Simulation summary

With r2SCAN meta-GGA, we obtain for Mg14GaSi in P-6m2 an unscreened plasma energy of the conduction electrons of 5.12 eV, a lowest principal unscreened plasma frequency of 4.98 eV, a lowest plasmon energy of 11.76 eV, a plasmonic FOM (−Re ε/Im ε) at 633 nm of 1.8, a percentage of solar radiation absorbed by an opaque slab of 15 % and a daylight transmittance of a 10 nm film of 17 %.